Calculated properties

Within HSE, SrGeO<sub>3</sub>(100) surface in No. 221 (outermost layer half a layer of SrO, subsurface GeO<sub>2</sub>, from the bulk band edges) is found to have an electron affinity of 4.06 eV.

Within HSE, the (1-10) surface of CuC2NH2Br in P-1 (ending in H over H, from the bulk band edges) is found to have an ionization energy of 5.46 eV.